Computed values

According to r2SCAN, orthorhombic Pd2BaP [Cmmm] has a Bader volume averaged over Ba sites of 24.3 Å3, a Bader volume averaged over Pd sites of 21.6 Å3 and a Bader volume averaged over P sites of 17.7 Å3.
According to r2SCAN+rVV10, Ba2AgAs [R-3m] has a dE_g/dP of -52.0 meV/GPa, a calculated derivative of the band gap with respect to ln V of 1.19 eV, a calculated logarithmic volume derivative of the minimum direct bandgap of 0.65 eV and a bulk modulus under hydrostatic loading of 22.9 GPa.
At the r2SCAN level, orthorhombic Pd3Ca2 [Immm] shows a modulus of rigidity (G) of 27.5 GPa, a Young's modulus of 74.0 GPa, a ν of 0.34, a volumetric mass density of 6.33 g cm⁻³, a bulk modulus under hydrostatic loading of 77.0 GPa and a universal elastic anisotropy index of 1.3.
At the r2SCAN+rVV10 level, orthorhombic PdSe2 [Cmce] (remark: elastically unstable) shows a stiffness coefficient c11 of 133 GPa, a stiffness coefficient c12 of 57.5 GPa, a stiffness coefficient c13 of 34.0 GPa, a stiffness coefficient c22 of 115 GPa, a stiffness coefficient c23 of 27.2 GPa and a stiffness coefficient c33 of 42.6 GPa.
At the r2SCAN level, orthorhombic Ti2ZrS [Cmcm] shows an incompressibility of 145 GPa.
According to r2SCAN, orthorhombic TlPd4Sb2As [Imm2] has a CIELAB lightness L* of 83, a CIELAB red-green coordinate a* of 0.00, a CIELAB yellow-blue coordinate b* of 9 and a CIELAB chroma C* of 9.
At the r2SCAN level, rhombohedral Ir7Ni2Y3 [R-3m] shows a formation energy from the elements of -0.7 eV atom⁻¹.
At the r2SCAN level, orthorhombic PdMnNiS4 [Imma] shows a Fermi-level DOS projected onto Ni 3d orbitals (per eV per Ni atom) of 0.43, a Fermi-level DOS projected onto Mn 3d orbitals (per eV per Mn atom) of 0.37, a Fermi-level DOS projected onto Pd 4d orbitals (per eV per Pd atom) of 0.49 and a Fermi-level DOS projected onto S 3p orbitals (per eV per S atom) of 0.32.